Relaxed structures from a DFT study of Ga on Si's site near the interface of Si3N4 on the polar faces of GaN

They can include metastable forms and reference structures, such as a clean host or a free molecule. Learned potentials proposed many of the starting structures, and made any amorphous part.

A periodic cell (Ga76H21N146Si49, charge +1), relaxed in r2SCAN:
292
Lattice="11.4786 0 0 -0.4415 11.4701 0 -0.2932 -0.2245 23.9293" pbc="T T T"
H 7.224 10.326 0.028
N 10.148 1.236 0.442
N 0.02 6.628 0.543
N 9.169 4.416 0.695
N 6.983 1.974 0.81
N 3.849 2.707 0.847
N 6.108 4.994 0.766
N 2.158 8.853 0.831
N 10.527 9.638 0.784
N 4.295 11.086 0.786
N 1.673 0.448 0.913
N 3.036 5.762 0.922
N 8.289 7.36 0.93
N 5.25 8.08 0.9
N 0.739 3.539 0.985
N 7.406 10.41 1.017
Ga 8.734 2.506 1.246
Ga 10.119 7.838 1.349
Ga 9.22 10.981 1.319
Ga 0.36 1.695 1.409
Ga 5.689 3.182 1.422
Ga 10.938 4.87 1.443
Ga 4.753 6.269 1.428
Ga 1.748 7.034 1.379
Ga 0.824 10.164 1.389
Ga 6.525 0.282 1.46
Ga 3.392 0.909 1.475
Ga 2.547 4.043 1.48
Ga 7.832 5.566 1.466
Ga 3.907 9.338 1.504
Ga 6.988 8.621 1.564
N 8.789 2.506 3.275
N 10.097 7.85 3.312
N 9.209 10.938 3.3
N 6.524 0.199 3.409
N 3.465 0.946 3.418
N 0.345 1.723 3.38
N 5.647 3.263 3.379
N 2.568 4.004 3.427
N 10.947 4.842 3.37
N 7.859 5.553 3.386
N 4.798 6.318 3.389
N 1.682 7.087 3.356
N 3.899 9.365 3.419
N 0.809 10.125 3.358
N 6.991 8.614 3.467
Ga 1.675 0.446 4.013
Ga 10.071 1.233 4.01
Ga 7.008 1.999 3.968
Ga 3.898 2.736 4.043
Ga 0.788 3.511 4.003
Ga 9.195 4.269 3.994
Ga 6.092 5.032 4.03
Ga 3.012 5.805 4.001
Ga -0.068 6.605 4.03
Ga 8.342 7.337 4.021
Ga 2.115 8.861 4.028
Ga 10.517 9.649 3.978
Ga 7.447 10.427 4.013
Ga 5.22 8.086 4.065
Ga 4.34 11.156 4.067
N 7 1.987 5.939
N 9.204 4.274 5.945
N 10.524 9.648 5.938
N 1.683 0.453 5.977
N 10.083 1.222 5.97
N 3.895 2.74 5.99
N 0.803 3.509 5.962
N 6.105 5.034 5.969
N 3.014 5.805 5.96
N -0.072 6.585 5.974
N 8.337 7.345 5.962
N 5.219 8.094 5.996
N 2.122 8.874 5.974
N 7.447 10.413 5.964
N 4.337 11.158 6.007
Ga 6.555 0.208 6.606
Ga 3.441 0.963 6.634
Ga 0.372 1.73 6.631
Ga 8.755 2.493 6.597
Ga 5.668 3.243 6.601
Ga 2.568 4.022 6.609
Ga 10.971 4.788 6.596
Ga 7.877 5.554 6.571
Ga 4.777 6.3 6.61
Ga 1.704 7.085 6.604
Ga 10.095 7.879 6.607
Ga 6.998 8.624 6.581
Ga 3.888 9.369 6.618
Ga 0.801 10.147 6.632
Ga 9.209 10.909 6.617
N 8.755 2.495 8.549
N 10.989 4.788 8.549
N 7.875 5.565 8.508
N 1.714 7.087 8.545
N 6.993 8.625 8.525
N 6.544 0.192 8.567
N 3.442 0.965 8.588
N 0.386 1.726 8.605
N 5.663 3.235 8.553
N 2.574 4.016 8.568
N 4.784 6.287 8.556
N 10.105 7.903 8.556
N 3.888 9.355 8.557
N 0.813 10.146 8.601
N 9.212 10.907 8.576
Ga 9.201 4.299 9.133
Ga -0.059 6.599 9.142
Ga 8.331 7.353 9.126
Ga 5.232 8.082 9.145
Ga 10.083 1.226 9.201
Ga 6.99 1.976 9.193
Ga 3.894 2.748 9.223
Ga 0.828 3.512 9.246
Ga 6.126 5.016 9.162
Ga 3.01 5.798 9.204
Ga 2.131 8.857 9.228
Ga 7.441 10.395 9.19
Ga 4.316 11.139 9.181
Ga 1.703 0.441 9.291
Ga 10.542 9.677 9.289
N 8.345 7.373 11.042
N 10.065 1.24 11.142
N 9.197 4.338 11.058
N 6.142 4.982 11.116
N -0.06 6.632 11.064
N 5.247 8.044 11.082
N 4.277 11.09 11.118
N 6.993 1.956 11.163
N 3.896 2.753 11.182
N 0.828 3.525 11.248
N 3.006 5.797 11.155
N 2.146 8.828 11.185
N 7.431 10.39 11.159
N 1.717 0.426 11.276
N 10.554 9.739 11.323
Ga 6.478 0.149 11.714
Ga 8.774 2.561 11.701
Ga 10.959 4.865 11.655
Ga 7.872 5.62 11.718
Ga 4.799 6.249 11.704
Ga 10.092 7.894 11.733
Ga 7.001 8.585 11.704
Ga 5.671 3.214 11.773
Ga 1.674 7.047 11.815
Ga 3.932 9.279 11.751
Ga 3.491 0.958 11.87
Ga 0.349 1.709 11.861
Ga 2.604 4.046 11.918
Ga 9.129 10.996 11.868
Ga 0.927 10.1 12.007
H 0.207 1.529 13.4
N 6.112 -0.019 13.547
H 3.778 1.117 13.452
N 8.946 2.946 13.555
N 10.793 5.193 13.59
N 8.081 5.771 13.64
N 5.013 6.096 13.606
N 10.002 7.81 13.634
N 6.988 8.279 13.597
N 1.411 7.106 13.746
N 4.062 8.671 13.746
N 2.965 4.263 13.815
N 9.035 -0.017 13.933
N 5.586 3.126 13.876
H -0.018 4.525 14.004
N 1.566 9.795 13.959
H 6.562 3.371 14.088
Si 9.15 4.565 14.087
H 4.265 9.61 14.126
Si 8.404 7.414 14.154
Si 5.501 7.608 14.196
Si -0.216 6.824 14.268
Si 4.581 4.639 14.364
H 0.451 2.661 14.459
Si 2.39 8.323 14.482
H 9.334 10.955 14.48
Si 5.615 1.315 14.568
Si 6.971 11.159 14.616
Si 8.843 1.702 14.709
N 0.551 3.399 15.164
Si 0.896 10.584 15.249
N 7.264 1.359 15.278
Si 2.165 3.914 15.287
N 1.528 0.793 15.495
N 10.674 10.635 15.678
N 9.205 4.323 15.757
N 4.663 0.464 15.9
N 10.102 1.827 15.91
N 3.353 2.748 15.865
N 5.702 7.64 15.906
N 8.475 7.849 15.862
N 6.596 10.167 15.931
N -0.382 6.779 16.02
N 4.725 4.825 16.092
Si 10.611 3.45 16.186
N 2.811 8.028 16.172
Si -0.098 0.795 16.278
Si 3.027 1.164 16.264
H 9.043 5.114 16.364
N 1.96 5.254 16.414
Si 7.046 8.581 16.444
Si 9.812 7.575 16.902
Si 4.385 7.921 16.9
N 1.293 10.016 16.891
Si 5.282 10.865 16.921
Si 4.561 3.337 16.984
H 6.45 2.06 17.078
Si 3.461 5.39 17.209
Si 0.499 5.745 17.162
Si -0.357 10.189 17.298
N 4.251 9.574 17.518
N 11.075 4.201 17.627
Si 2.518 9.161 17.597
N 5.711 2.356 17.722
H 6.826 6.027 17.836
N 2.595 1.339 17.913
N 10.311 8.905 17.942
N -0.128 0.308 18.003
N 9.411 6.427 18.102
N 4.083 6.691 18.099
N 6.847 0.117 18.182
N 3.51 3.989 18.198
N 7.093 8.763 18.154
H 2.006 0.615 18.301
N 0.609 6.739 18.597
H 8.74 2.122 18.663
Si 7.939 5.977 18.797
Si 2.703 2.702 18.939
Si 7.373 10.36 18.889
N 9.652 2.191 19.107
Si 10.061 3.869 19.067
Si 5.893 1.274 19.171
N 2.119 8.838 19.329
Si 10.379 0.681 19.421
N 8.369 4.423 19.361
Si 10.578 6.502 19.388
N 8.987 10.67 19.497
Si 10.108 9.296 19.638
Si 6.513 8.119 19.713
Si 4.289 6.27 19.822
Si 1.615 7.264 19.944
N 4.997 -0.115 19.962
N 1.365 3.012 20.002
N 3.906 2.237 20.055
N 10.967 4.957 20.075
N 5.427 4.889 20.157
N 7.512 6.857 20.245
N 2.586 5.864 20.261
N 9.895 7.767 20.324
N 4.906 7.91 20.269
N 6.656 9.735 20.326
N 6.432 2.468 20.389
N 2.169 0.293 20.478
Si 7.117 4.044 20.454
Si 1.176 4.65 20.627
N -0.026 9.886 20.59
Si 1.728 10.045 20.575
Si 3.801 0.701 20.798
Si 4.914 3.348 20.76
Si 4.791 9.706 20.81
N 11.004 0.937 21.141
Si 1.165 1.56 21.072
H -0.388 10.696 21.115
Si 8.697 7.349 21.491
N 0.691 7.387 21.547
H 0.167 8.259 21.51
N 3.134 9.853 21.687
Si 7.259 10.055 21.933
N 8.341 0.238 22.136
N 7.294 4.377 22.184
N 0.83 4.883 22.293
N 8.209 8.716 22.343
H 7.522 0.809 22.377
N 9.862 2.998 22.416
N 4.5 3.622 22.406
N 9.545 6.004 22.354
N 5.53 10.087 22.419
N 4.149 0.916 22.465
Si 9.736 1.266 22.475
N 1.783 2.184 22.534
H 5.361 6.135 22.578
Si -0.156 6.227 22.645
Si 8.898 4.388 22.84
Si 5.731 4.751 22.945
Ga 0.29 3.284 23.043
Si 4.068 10.797 22.967
Si 3.457 2.366 23.053
H 1.927 8.623 23.739
H 10.156 9.393 23.692
H 7.941 7.296 23.849
H 4.998 7.913 23.81

A periodic cell (Ga76H21N146Si49, charge -1), relaxed in r2SCAN:
292
Lattice="11.4786 0 0 -0.4415 11.4701 0 -0.2932 -0.2245 23.9293" pbc="T T T"
N 10.211 1.298 0.373
N 9.239 4.359 0.584
N 0.022 6.62 0.561
N 6.186 4.957 0.738
N 2.995 5.568 0.739
N 1.755 0.394 0.818
N 7.061 1.932 0.802
N 2.197 8.779 0.813
N 10.568 9.631 0.758
N 4.354 11.028 0.76
N 3.985 2.647 0.899
N 8.335 7.336 0.917
N 5.267 8.015 0.854
N 0.954 3.584 0.969
N 7.461 10.371 0.982
Ga 0.505 1.73 1.214
Ga 8.803 2.484 1.211
Ga 11.029 4.798 1.337
Ga 4.751 6.181 1.31
Ga 1.779 6.956 1.339
Ga 9.275 10.995 1.258
Ga 6.572 0.237 1.416
Ga 3.444 0.841 1.446
Ga 5.796 3.146 1.427
Ga 7.915 5.526 1.416
Ga 10.156 7.835 1.352
Ga 0.878 10.151 1.352
Ga 7.015 8.579 1.521
Ga 3.939 9.291 1.464
Ga 2.706 3.912 1.708
N 8.839 2.487 3.25
N 0.402 1.711 3.289
N 10.986 4.803 3.311
N 7.906 5.524 3.348
N 4.807 6.27 3.302
N 1.737 7.031 3.318
N 10.135 7.831 3.309
N 0.848 10.09 3.335
N 9.251 10.924 3.258
N 6.565 0.168 3.382
N 3.515 0.911 3.408
N 5.709 3.231 3.387
N 7.021 8.581 3.432
N 3.933 9.326 3.388
N 2.65 3.963 3.569
Ga 7.069 1.963 3.947
Ga 1.708 0.428 3.957
Ga 10.143 1.22 3.953
Ga 0.81 3.471 3.981
Ga 9.244 4.246 3.964
Ga 6.13 5.012 3.99
Ga 3.062 5.791 4.036
Ga -0.031 6.56 3.986
Ga 8.377 7.31 3.992
Ga 5.248 8.041 4.015
Ga 2.145 8.825 3.993
Ga 10.557 9.635 3.95
Ga 7.489 10.401 3.973
Ga 4.381 11.115 4.043
Ga 3.985 2.665 4.086
N 1.712 0.435 5.946
N 10.118 1.203 5.934
N 7.035 1.963 5.924
N 0.827 3.488 5.95
N 9.233 4.257 5.924
N 6.131 5.02 5.94
N -0.042 6.562 5.942
N 8.361 7.324 5.937
N 2.148 8.848 5.947
N 10.548 9.631 5.916
N 7.476 10.391 5.934
N 3.941 2.707 6.018
N 3.047 5.792 5.976
N 5.246 8.063 5.958
N 4.368 11.128 5.99
Ga 6.583 0.186 6.588
Ga 3.467 0.928 6.628
Ga 0.401 1.708 6.612
Ga 8.791 2.471 6.574
Ga 5.711 3.227 6.597
Ga 2.596 3.994 6.598
Ga 10.999 4.769 6.58
Ga 7.902 5.535 6.551
Ga 4.812 6.281 6.61
Ga 1.725 7.07 6.599
Ga 10.123 7.86 6.578
Ga 7.02 8.605 6.555
Ga 3.914 9.34 6.596
Ga 0.828 10.131 6.602
Ga 9.235 10.894 6.592
N 8.77 2.484 8.53
N 5.683 3.229 8.547
N 11.005 4.779 8.534
N 7.887 5.555 8.491
N 1.728 7.075 8.537
N 10.12 7.891 8.531
N 7.003 8.616 8.504
N 3.902 9.338 8.538
N 6.557 0.183 8.551
N 3.457 0.95 8.58
N 0.4 1.713 8.588
N 2.589 4.004 8.56
N 4.801 6.274 8.551
N 0.827 10.131 8.577
N 9.223 10.894 8.557
Ga 9.217 4.291 9.118
Ga -0.046 6.59 9.136
Ga 8.345 7.346 9.109
Ga 5.243 8.069 9.144
Ga 10.097 1.213 9.187
Ga 7.003 1.967 9.19
Ga 3.91 2.737 9.223
Ga 0.843 3.5 9.241
Ga 6.14 5.006 9.17
Ga 3.023 5.786 9.208
Ga 2.143 8.847 9.224
Ga 7.45 10.387 9.183
Ga 4.328 11.123 9.174
Ga 1.714 0.425 9.278
Ga 10.555 9.666 9.276
N 9.201 4.34 11.041
N 8.351 7.38 11.023
N 10.061 1.235 11.125
N 6.141 4.981 11.12
N -0.055 6.63 11.053
N 5.245 8.036 11.078
N 4.272 11.085 11.107
N 6.987 1.961 11.158
N 3.897 2.753 11.179
N 0.829 3.519 11.239
N 3.007 5.795 11.155
N 2.146 8.827 11.179
N 7.418 10.396 11.153
N 1.711 0.417 11.251
N 10.552 9.737 11.311
Ga 6.461 0.16 11.726
Ga 8.773 2.562 11.684
Ga 10.965 4.865 11.654
Ga 7.874 5.627 11.707
Ga 4.797 6.243 11.732
Ga 10.099 7.891 11.739
Ga 6.999 8.583 11.699
Ga 0.35 1.7 11.848
Ga 5.662 3.217 11.804
Ga 1.675 7.046 11.829
Ga 3.932 9.276 11.757
Ga 3.477 0.955 11.869
Ga 2.602 4.046 11.948
Ga 9.119 10.996 11.865
Ga 0.928 10.1 12.021
H 3.674 1.109 13.443
H 0.21 1.495 13.382
N 8.939 2.953 13.528
N 6.052 0.029 13.555
N 10.79 5.204 13.582
N 8.08 5.788 13.616
N 5.004 6.1 13.633
N 10.007 7.816 13.635
N 6.983 8.283 13.583
N 1.397 7.133 13.746
N 4.057 8.688 13.738
N 2.921 4.292 13.823
N 8.994 -0.005 13.917
N 5.537 3.149 13.902
H -0.03 4.526 14.004
N 1.559 9.823 13.96
H 6.506 3.396 14.136
Si 9.141 4.577 14.055
Si 8.405 7.429 14.149
H 4.26 9.625 14.122
Si 5.496 7.617 14.203
Si -0.214 6.831 14.297
Si 4.514 4.664 14.415
H 0.454 2.64 14.452
Si 2.379 8.344 14.491
H 9.283 10.967 14.476
Si 5.561 1.352 14.62
Si 6.922 11.2 14.608
Si 8.809 1.72 14.695
N 0.521 3.402 15.131
N 7.234 1.396 15.268
Si 2.133 3.93 15.295
Si 0.899 10.605 15.268
N 1.492 0.815 15.52
N 9.172 4.319 15.716
N 10.668 10.625 15.693
N 8.476 7.886 15.844
N 4.607 0.486 15.938
N 10.075 1.818 15.874
N 3.289 2.757 15.894
N 5.704 7.677 15.904
N 6.558 10.201 15.906
Si 10.581 3.438 16.129
N -0.397 6.77 16.053
N 4.615 4.843 16.153
N 2.796 8.046 16.163
Si -0.131 0.793 16.282
H 9.033 5.118 16.321
Si 2.943 1.209 16.368
N 1.88 5.264 16.42
Si 7.049 8.631 16.423
Si 9.8 7.592 16.912
Si 4.37 7.944 16.889
N 1.316 10.052 16.906
Si 5.247 10.884 16.927
H 6.319 2.169 17.084
Si 4.384 3.369 17.078
Si 0.444 5.696 17.234
Si 3.359 5.448 17.274
Si -0.34 10.201 17.32
N 4.245 9.586 17.523
N 10.971 4.141 17.605
N 5.565 2.378 17.743
Si 2.501 9.15 17.655
H 6.738 6.276 17.761
N -0.149 0.335 17.998
N 2.44 1.456 18.003
N 10.361 8.89 17.955
N 6.858 0.173 18.144
N 9.361 6.422 18.071
N 4.064 6.75 18.093
N 7.176 8.859 18.114
N 3.314 4.049 18.277
H 1.948 0.678 18.418
Si 7.834 6.025 18.704
Si 9.704 3.832 18.829
N 0.598 6.515 18.77
Si 7.438 10.451 18.844
N 8.016 4.348 19.011
Si 5.888 1.294 19.125
N 9.521 2.14 19.127
Si 2.401 2.832 19.081
N 2.053 8.814 19.336
H 8.56 2.012 19.434
Si 10.491 6.422 19.411
Si 10.424 0.701 19.454
N 9.045 10.686 19.503
Si 6.599 8.23 19.662
Si 10.153 9.277 19.657
N 4.943 -0.017 19.901
Si 4.333 6.458 19.857
N 0.909 2.853 20.121
N 10.336 4.847 20.051
N 5.397 4.966 20.149
Si 1.66 7.142 20.114
N 3.604 2.393 20.217
N 7.501 6.885 20.192
N 5.008 8.062 20.172
N 6.263 2.503 20.348
Si 6.96 4.084 20.327
N 9.904 7.75 20.312
N 6.701 9.862 20.271
N 2.169 0.279 20.646
N 2.884 6.152 20.555
N -0.009 9.882 20.608
Si 1.747 10.02 20.597
Si 4.756 3.466 20.728
Si 3.783 0.796 20.809
Si 4.823 9.762 20.756
Si -0.248 3.85 21.061
H -0.382 10.674 21.152
N 11.025 0.856 21.265
Si 1.184 1.538 21.278
Si 8.669 7.405 21.445
H 0.187 8.312 21.591
N 0.663 7.415 21.674
N 3.194 9.821 21.67
Si 7.291 10.143 21.879
N 8.347 0.331 22.116
N 9.887 3.07 22.083
N 7.318 4.373 22.073
N 0.443 4.866 22.205
N 8.224 8.792 22.288
H 7.524 0.882 22.38
Si 9.781 1.319 22.43
N 4.559 3.651 22.441
N 9.449 6.105 22.402
N 5.586 10.106 22.374
N 4.286 0.895 22.46
N 1.997 2.334 22.594
H 5.439 6.148 22.601
Si 8.911 4.418 22.724
Si -0.274 6.31 22.654
Si 5.809 4.747 22.899
Si 4.114 10.759 22.925
Si 3.637 2.315 23.083
Ga 1.595 4.058 23.298
H 1.951 8.547 23.717
H 10.202 9.374 23.665
H 8.022 7.239 23.832
H 5.016 7.88 23.765
H 7.006 10.026 23.921

A periodic cell (Ga76H21N146Si49, charge -1), relaxed in r2SCAN:
292
Lattice="11.4786 0 0 -0.4415 11.4701 0 -0.2932 -0.2245 23.9293" pbc="T T T"
H 7.236 10.319 0.033
N 10.15 1.232 0.447
N 0.023 6.622 0.547
N 9.172 4.414 0.7
N 6.99 1.97 0.822
N 6.114 4.988 0.773
N 2.16 8.844 0.845
N 10.53 9.629 0.797
N 4.3 11.08 0.789
N 1.676 0.419 0.882
N 3.85 2.7 0.85
N 3.05 5.759 0.903
N 8.294 7.356 0.937
N 5.256 8.074 0.913
N 0.748 3.531 0.993
N 7.412 10.406 1.023
Ga 8.745 2.501 1.237
Ga 10.131 7.826 1.347
Ga 9.229 10.98 1.317
Ga 0.392 1.672 1.39
Ga 5.684 3.174 1.414
Ga 10.949 4.861 1.436
Ga 4.741 6.257 1.433
Ga 1.769 7.011 1.367
Ga 0.834 10.169 1.402
Ga 6.523 0.277 1.454
Ga 3.367 0.898 1.461
Ga 2.56 4.058 1.472
Ga 7.834 5.56 1.466
Ga 3.907 9.333 1.502
Ga 6.992 8.616 1.564
N 8.793 2.502 3.28
N 10.098 7.844 3.319
N 9.212 10.933 3.307
N 6.527 0.193 3.412
N 3.47 0.941 3.42
N 0.347 1.718 3.381
N 5.65 3.259 3.383
N 2.573 3.993 3.434
N 10.95 4.838 3.373
N 7.863 5.548 3.392
N 4.809 6.316 3.405
N 1.683 7.082 3.365
N 3.902 9.359 3.424
N 0.809 10.11 3.38
N 6.995 8.611 3.472
Ga 1.677 0.44 3.998
Ga 10.081 1.231 4.005
Ga 7.011 1.996 3.958
Ga 3.898 2.728 4.037
Ga 0.794 3.503 3.992
Ga 9.201 4.264 3.99
Ga 6.095 5.026 4.03
Ga 3.016 5.797 3.986
Ga -0.062 6.599 4.027
Ga 8.345 7.331 4.019
Ga 2.115 8.851 4.029
Ga 10.521 9.642 3.98
Ga 7.451 10.425 4.009
Ga 5.223 8.081 4.065
Ga 4.338 11.153 4.062
N 7.002 1.984 5.939
N 9.206 4.271 5.948
N 10.522 9.644 5.946
N 1.685 0.45 5.977
N 10.084 1.218 5.974
N 3.899 2.736 5.993
N 0.803 3.506 5.963
N 6.109 5.029 5.975
N 3.016 5.802 5.959
N -0.072 6.582 5.979
N 8.338 7.341 5.966
N 5.222 8.093 6.002
N 2.126 8.87 5.982
N 7.449 10.411 5.967
N 4.339 11.155 6.01
Ga 6.556 0.206 6.602
Ga 3.442 0.96 6.629
Ga 0.375 1.728 6.625
Ga 8.756 2.489 6.594
Ga 5.669 3.239 6.598
Ga 2.57 4.018 6.601
Ga 10.975 4.784 6.593
Ga 7.878 5.55 6.57
Ga 4.777 6.296 6.604
Ga 1.708 7.08 6.6
Ga 10.097 7.875 6.608
Ga 6.999 8.622 6.581
Ga 3.89 9.367 6.618
Ga 0.803 10.145 6.626
Ga 9.21 10.907 6.617
N 8.755 2.495 8.549
N 7.876 5.564 8.509
N 1.714 7.085 8.544
N 6.994 8.625 8.527
N 6.544 0.192 8.568
N 3.443 0.963 8.587
N 0.386 1.724 8.604
N 5.664 3.234 8.552
N 2.574 4.015 8.565
N 10.989 4.787 8.55
N 4.785 6.286 8.554
N 10.105 7.902 8.559
N 3.889 9.354 8.559
N 0.812 10.144 8.601
N 9.211 10.905 8.58
Ga 9.202 4.299 9.133
Ga -0.057 6.598 9.142
Ga 8.331 7.352 9.126
Ga 5.231 8.08 9.144
Ga 10.083 1.225 9.2
Ga 6.99 1.976 9.194
Ga 3.894 2.748 9.222
Ga 0.83 3.511 9.245
Ga 6.125 5.015 9.162
Ga 3.01 5.796 9.203
Ga 2.131 8.856 9.228
Ga 7.44 10.396 9.194
Ga 4.316 11.139 9.183
Ga 1.703 0.439 9.288
Ga 10.542 9.677 9.291
N 8.344 7.375 11.041
N 10.061 1.24 11.141
N 9.197 4.34 11.057
N 6.14 4.982 11.114
N 3.004 5.8 11.149
N -0.06 6.633 11.062
N 5.245 8.045 11.08
N 4.276 11.092 11.119
N 6.992 1.959 11.162
N 3.894 2.754 11.177
N 0.827 3.525 11.245
N 2.145 8.83 11.184
N 7.428 10.393 11.163
N 1.714 0.425 11.269
N 10.553 9.741 11.324
Ga 6.474 0.155 11.722
Ga 8.773 2.563 11.701
Ga 10.96 4.865 11.658
Ga 7.87 5.621 11.722
Ga 4.796 6.25 11.708
Ga 10.091 7.895 11.736
Ga 6.998 8.585 11.706
Ga 5.665 3.215 11.78
Ga 1.675 7.048 11.82
Ga 3.931 9.281 11.755
Ga 3.485 0.961 11.871
Ga 0.349 1.708 11.858
Ga 2.603 4.05 11.929
Ga 9.126 10.998 11.876
Ga 0.928 10.101 12.016
H 3.739 1.109 13.447
H 0.206 1.516 13.394
N 6.106 -0.001 13.554
N 8.949 2.949 13.551
N 10.795 5.197 13.588
N 8.083 5.773 13.637
N 5.015 6.101 13.603
N 9.999 7.816 13.632
N 6.987 8.279 13.593
N 1.403 7.122 13.741
N 4.062 8.679 13.743
N 2.954 4.275 13.8
N 9.031 -0.012 13.934
N 5.582 3.131 13.868
H -0.014 4.532 14.009
N 1.569 9.808 13.958
H 6.555 3.382 14.086
Si 9.153 4.57 14.086
H 4.264 9.615 14.129
Si 8.403 7.417 14.154
Si 5.5 7.609 14.196
Si -0.216 6.833 14.27
Si 4.559 4.647 14.359
H 0.454 2.654 14.454
Si 2.386 8.33 14.484
H 9.33 10.962 14.486
Si 5.61 1.329 14.59
Si 6.965 11.171 14.622
Si 8.845 1.711 14.712
N 0.555 3.397 15.149
N 7.267 1.371 15.281
Si 2.179 3.903 15.271
Si 0.897 10.592 15.252
N 1.527 0.799 15.498
N 10.674 10.639 15.675
N 3.373 2.734 15.843
N 9.206 4.32 15.751
N 4.664 0.458 15.906
N 10.107 1.83 15.902
N 5.7 7.649 15.903
N 8.472 7.855 15.858
N 6.596 10.173 15.931
N -0.386 6.782 16.015
N 4.713 4.828 16.085
Si 10.619 3.453 16.178
N 2.808 8.035 16.166
Si -0.095 0.798 16.284
Si 3.024 1.172 16.276
H 9.048 5.107 16.367
N 1.956 5.252 16.397
Si 7.044 8.587 16.446
Si 9.808 7.577 16.903
Si 4.38 7.923 16.899
N 1.291 10.017 16.89
Si 5.28 10.865 16.931
Si 4.544 3.336 16.981
H 6.447 2.071 17.086
Si 3.451 5.388 17.206
Si 0.503 5.745 17.16
Si -0.361 10.192 17.3
N 4.25 9.573 17.52
N 11.079 4.201 17.614
Si 2.515 9.162 17.604
N 5.704 2.366 17.724
H 6.82 6.034 17.831
N 2.59 1.348 17.918
N 10.301 8.911 17.936
N -0.134 0.311 18
N 9.402 6.424 18.087
N 4.078 6.692 18.092
N 6.845 0.123 18.184
N 3.499 3.993 18.193
N 7.089 8.769 18.153
H 2.068 0.599 18.347
N 0.605 6.749 18.585
H 8.721 2.128 18.703
Si 7.931 5.979 18.795
Si 2.692 2.715 18.943
Si 7.372 10.365 18.892
N 9.654 2.196 19.1
Si 10.06 3.877 19.061
Si 5.884 1.283 19.174
N 8.355 4.42 19.348
N 2.117 8.843 19.329
Si 10.38 0.686 19.426
Si 10.573 6.5 19.379
N 8.986 10.674 19.497
Si 10.107 9.291 19.643
Si 6.509 8.116 19.716
Si 4.277 6.269 19.822
Si 1.606 7.267 19.946
N 4.991 -0.108 19.962
N 1.346 3.019 19.988
N 3.898 2.245 20.059
N 10.941 4.962 20.066
N 5.417 4.891 20.162
N 7.499 6.849 20.242
N 2.579 5.87 20.253
N 9.892 7.765 20.313
N 4.9 7.913 20.263
N 6.653 9.735 20.325
N 6.428 2.472 20.392
N 2.168 0.299 20.484
Si 7.109 4.052 20.454
Si 1.142 4.648 20.632
N -0.026 9.895 20.577
Si 1.725 10.052 20.578
Si 3.798 0.708 20.806
Si 4.907 3.352 20.768
Si 4.783 9.707 20.811
N 11.006 0.94 21.14
Si 1.17 1.576 21.082
H -0.381 10.716 21.09
Si 8.699 7.348 21.477
N 0.698 7.396 21.55
H 0.159 8.258 21.504
N 3.136 9.853 21.685
Si 7.257 10.055 21.931
N 8.345 0.238 22.136
N 7.296 4.377 22.186
N 0.833 4.892 22.294
N 8.206 8.715 22.336
H 7.526 0.81 22.373
N 9.864 2.998 22.427
N 4.503 3.622 22.414
N 9.541 6.012 22.361
N 5.53 10.089 22.419
N 4.155 0.92 22.47
Si 9.744 1.272 22.471
N 1.789 2.196 22.529
H 5.371 6.136 22.59
Si -0.151 6.224 22.634
Si 8.905 4.388 22.837
Si 5.731 4.747 22.949
Ga 0.317 3.296 23.045
Si 4.063 10.8 22.965
Si 3.44 2.366 23.051
H 10.175 9.391 23.705
H 4.999 7.901 23.822
H 1.922 8.622 23.752
H 7.951 7.287 23.854
